| Compound | Case | Theory | Remark | Result |
|---|---|---|---|---|
| first transition state in the aqueous cleavage of the Si-N bond of SiH(OH)2-NHSiH3 (a cluster model of silicon nitride) by acid hydrolysis with H3O⁺ | 3 further explicit waters, etchant at 1 mol/L, associative path; at this point: Si-O forms | B3LYP-D4/C-PCM | the vibrations don't confirm a saddle | Si-N distance (bond to the leaving group) 1.891 Å; magnitude of the imaginary frequency 12 cm-1; Si-O distance (forming bond) 2.495 Å; angle between the forming bond and the bond to the leaving group 174 degrees |
| B2 adsorbed on the Si-terminated NbSi2(10-12) surface | - | rev-vdW-DF2 | this method missed its lab check | formation energy (against BH3(g) and H2(g)) -1.62 eV |
| α-cristobalite SiO2(101) with 4.9 single silanols per nm² | reaction O-Si(OEt)3* + H2O → O-Si(OH)(OEt)2* + EtOH (co-reactant's ligand exchange; following O-H* + Si(OEt)4 → O-Si(OEt)3* + EtOH; the grafted Si is bonded to one O of the surface), 1.63 nm² cell | ωB97M-V//r2SCAN+rVV10 with a CCSD(T) cluster correction | not checked against measurements | adsorption energy before reaction (negative if bound) -0.67 eV; reaction energy (from the separated reactants to the separated products) 0.32 eV; reaction energy (from the separated reactants to the adsorbed products, before desorption) -0.04 eV; desorption energy of the gaseous product 0.36 eV |
| gas-phase ligand exchange Ta((CH3)3CN)(N(CH3)2)3 + AlH3 → TaH((CH3)3CN)(N(CH3)2)2 + AlH2(N(CH3)2) | - | transition-state theory with Eckart tunneling on r2SCAN-D4//ωB97X-D3(BJ) | not checked against measurements; in ωB97M-V at 300 °C it's limited by collisions, so only an upper bound; overstated, as the saddle lies below the reactants; the pair may be trapped as a complex | log10 of the rate constant in cm³ molecule⁻¹ s⁻¹ (100 °C, high-pressure limit) -9.4; log10 of the rate constant in cm³ molecule⁻¹ s⁻¹ (200 °C, high-pressure limit) -9.3; log10 of the rate constant in cm³ molecule⁻¹ s⁻¹ (300 °C, high-pressure limit) -9.3; log10 of the rate constant in cm³ molecule⁻¹ s⁻¹ (400 °C, high-pressure limit) -9.3 |
| amorphous InGaZnO4 | 10 non-hydroxyl O atoms (those within 4 Å of the defect) at interstitial H (charge +1; as a hydroxyl; nearest metals Zn at 2.3 Å, In at 2.5 Å, In at 2.6 Å, Ga at 2.8 Å and Zn at 3.0 Å) | r2SCAN | not checked against measurements; a learned potential made the glass; without the cell's charged background, about 0.2 eV higher per unit of positive charge | mean initial-state O 1s binding-energy shift (relative to the same atoms without the defect) 0.16 eV |
| gaseous GeH(GeH3) | name: (germyl)hydridogermanium | CCSD(T)//ωB97X-D3(BJ) | not checked against measurements | adiabatic ionization energy 8.27 eV; vertical electron affinity 1.47 eV; adiabatic electron affinity 1.60 eV; anion vertical detachment energy 1.67 eV |
| gas-to-solid reaction forming one MoSi2(s) from Mo(PF3)6(g) and 4 SiH3Cl(g), with 6 PF3(g), 2 SiCl2(g) and 6 H2(g) as by-products | - | ωB97M(2) with measured sublimation enthalpies and rev-vdW-DF2's formation energy of the solid | the same calculation in ωB97M-V missed its lab check | reaction enthalpy at 298 K 4.13 eV |
| reaction Rh(cod)(Cp)* → Rh(cyclo[CH2CH2CHCHCH2CHCHCH])(Cp)* + H* on Rh(111) precovered with 5.1 O per nm² | 1.57 nm² cell, cod: 1,5-cyclooctadiene | RPBE//rev-vdW-DF2 | the reactant is unbound in this method, so this means little | activation barrier from the adsorbed reactant 0.42 eV |
| fluorinated α-Al2O3(0001) with 10.2×10¹⁴ F/cm² | reaction Al(CH3)2* + F* + Al(CH3)3(g) → Al(CH3)3* + AlF(CH3)2(g) at a top Al atom (originally bonded to 3 F and 3 O), reconstructed surface, 1.37 nm² cell | ωB97M-V//r2SCAN+rVV10 | not checked against measurements; a state may be metastable; the starting site has a lower form; the surface has many rebuilt forms, and lower ones may exist | reaction energy of the ligand's uptake 0.08 eV |
| reaction 2 Ni(Me-amd)2(g) + 1/2 Si2H6(g) → Ni2Si(s) + 4 CH3NC(CH3)NCH2(g) + 7/2 H2(g) | Me-amd: N,N'-dimethylacetamidinate | RPBE//rev-vdW-DF2 | this method missed its lab check, putting depositions too far uphill | electronic reaction energy 1.34 eV; reaction free energy with each gas at 1 bar (200 °C) -2.61 eV; reaction free energy with each gas at 1 bar (300 °C) -3.29 eV; reaction free energy with each gas at 1 bar (400 °C) -3.98 eV |
| gaseous YO(OH) | name: hydroxooxoyttrium | r2SCAN-D4//ωB97X-D3(BJ) | not checked against measurements | vertical ionization energy 8.52 eV; adiabatic ionization energy 8.00 eV; vertical electron affinity 0.93 eV; adiabatic electron affinity 1.02 eV; anion vertical detachment energy 1.06 eV |
| amorphous oxide of In and Zn in the atomic ratio 1:3 | O atom (neighbours Zn at 1.95 Å (which has 3 O), Zn at 1.98 Å (4 O), In at 2.09 Å (5 O), In at 2.13 Å (6 O); 2.78 Å from the defect) at an O vacancy (charge 0; the missing O was bonded to 2 In and 2 Zn; nearest metals Zn at 1.6 Å, In at 2.0 Å, Zn at 2.2 Å, In at 2.6 Å and Zn at 2.7 Å) | r2SCAN ΔSCF | not checked against measurements; a learned potential made the glass; it may ionize in a larger cell | core-level O 1s binding-energy shift (relative to its element's mean in the defect-free film) -0.39 eV |
| clean Mo(110) | ordered monolayer of the alcohol C12H26O (R-OH → RO* + ½ H2, R = dodecyl), 4.09 × 10¹⁴ molecules/cm², 2 per cell | BEEF-vdW on rev-vdW-DF2 geometries | not checked against measurements | reaction energy per molecule (from the uncoated surface and the gas, negative if favourable) -2.15 eV; work function of the uncoated surface 4.80 eV |
| CH3I on Ir(111) | - | optB88-vdW//rev-vdW-DF2 | the same calculation in rev-vdW-DF2 missed its lab check on binding energies | harmonic free energy of adsorption at 10 Pa (200 °C) 0.08 eV; harmonic free energy of adsorption at 10 Pa (300 °C) 0.31 eV; harmonic free energy of adsorption at 10 Pa (400 °C) 0.53 eV |
| gaseous Bi(OtBu) | name: (tert-butoxo)bismuth | ωB97M-V//ωB97X-D3(BJ) | - | change in the cation's energy on relaxing from the neutral's geometry -0.15 eV; change in the anion's energy on relaxing from the neutral's geometry -0.10 eV |
| two-atom system of uncharged F and K in free space | lowest state found, a positive value means K is the positive end of the dipole | scalar-relativistic r2SCAN | - | dipole moment (0.9 Å apart) -0.34 D; dipole moment (1 Å apart) -0.18 D; dipole moment (1.1 Å apart) -0.19 D; dipole moment (1.2 Å apart) -0.15 D; dipole moment (1.3 Å apart) 0.58 D; dipole moment (1.4 Å apart) 1.80 D |